Simulation summary

W5Ti3 (P-4m2) was studied in PET-MAD-S 1.6 (machine-learned potential), where its lowest optical phonon at the zone centre (negative if imaginary) equals 90.49 cm⁻¹.
MoSi (P2_13) was studied in SCAN, where its volume equals 14.3 Å³/atom.
HfZrMoGa (P4mm) was studied in HSE, where its density of states within about 0.2 eV of the Fermi level equals 0.460 states/eV per atom and its mean Fermi velocity equals 5.032 10⁵ m/s.
CdPb2HgSTe3 (Pm) was studied in PET-OMAD-S (machine-learned potential), where its highest zone-centre vibration of the computed cell equals 260.2 cm⁻¹.
Within HISS+SOC, Cs2AgAuTiS4 (C222) (at 1.5 GPa) is found to have a theoretical smallest direct gap of 3.019 eV.
Hf2VS3Se3 (P3m1) was studied in HISS, where its net magnetic moment equals 0.11 μB/atom.
Within SG4, lanthanum tantalate (LaTaO4) (Cmc2_1) (+3% biaxial strain in the (100) plane) is found to have an energy relative to the unstrained cell of 14.28 meV/atom and a mean in-plane stress, positive in tension of 5.640 GPa.
LaYGa2Si2 (P-3m1) was studied in GGA-PBEsol, where its formation energy equals -0.74 eV/atom.
CaAg5 (F-43m) was studied in GGA-PBEsol, where its volume equals 19.2 Å³/atom.
Within vdW-DF2, ordered Mg0.4Cd0.6Te (I-4m2) is found to have a formation energy of -0.69 eV/atom.
hafnium tritelluride (HfTe3) (P2_1/m) was studied in r2SCAN+D3(BJ)-ATM, where its volume equals 29.2 Å³/atom.
Within vdW-DF3-opt1, ZrIr2Zn (P4/mmm) (+1.5% biaxial strain in the (110) plane) is found to have a volume of 15.6 Å³/atom.
NbRh3Al2 (P4/mmm) was studied in LAK, where its density of states within about 0.2 eV of the Fermi level equals 0.300 states/eV per atom.
InAlBSb3 (Cm) was studied in r²SCAN, where its volume equals 26.9 Å³/atom.
BaMoAsO6 (P312) was studied in r²SCAN, where its lattice constant a equals 5.158 Å, its lattice constant c equals 5.673 Å, its density equals 5.135 g/cm³ and its mean distance to the nearest neighbour equals 1.959 Å.
Ti2Pt2GeSi (R3m) was studied in GGA-PBEsol, where its elastic constant C13 equals 113.1 GPa, its elastic constant C33 equals 294.1 GPa, its elastic constant C44 equals 60.85 GPa, its Poisson's ratio (Hill average) equals 0.325, its longitudinal speed of sound in a polycrystal equals 5.259 km/s and its transverse speed of sound in a polycrystal equals 2.679 km/s.